## ZnSiAsP (I212121, No. 24)
GGA-PBEsol results
cell volume per atom: 20.0 A^3/atom

## Li5NBr2 (010) (Immm, No. 71), 14.9 Å thick film
GGA-PBEsol results
average distance from each atom to its closest neighbor: 2.065 Å
distance between the top and bottom atomic planes of the slab: 13.88 Å
closest atom–atom distance: 1.856 Å